Computed values

Within HSE06 on r2SCAN geometries, an In atom (neighbours O at 2.07, 2.09, 2.09 and 2.10 Å; nearest metal Ga at 3.17 Å; 2.27 Å from the defect) at an O vacancy (charge +1; the missing O was bonded to 2 In and 1 Ga; nearest metals Ga at 2.0 Å, In at 2.3 Å, In at 2.6 Å, Zn at 2.8 Å and In at 3.1 Å) in amorphous InGaZnO4 (cooled at 270 K/ps) (remark: a learned potential made the glass; this form is never the stable one in HSE06) is found to have a net s spin on the atom (in its PAW sphere) of 0.036 electrons, a net p spin on the atom (in its PAW sphere) of 0.035 electrons and a net d spin on the atom (in its PAW sphere) of 0.009 electrons.
Within LAK on r2SCAN geometries, a Ga atom (neighbours O at 1.83, 1.85 and 1.87 Å; nearest metal Zn at 2.88 Å; 1.8 Å from the defect) with the most spin in its sphere at an O vacancy (charge +1; the missing O was bonded to 1 Ga and 2 Zn; nearest metals Ga at 1.8 Å, Zn at 2.1 Å, Zn at 2.2 Å, Ga at 2.9 Å and Ga at 3.3 Å) in a-Ga-Zn-O (cation ratio Ga:Zn = 1:1) (remark: a learned potential made the glass; this form is never the stable one in HSE06) is found to have a net s spin on the atom (in its PAW sphere) of 0.056 electrons, a net p spin on the atom (in its PAW sphere) of 0.055 electrons and a net d spin on the atom (in its PAW sphere) of 0.018 electrons.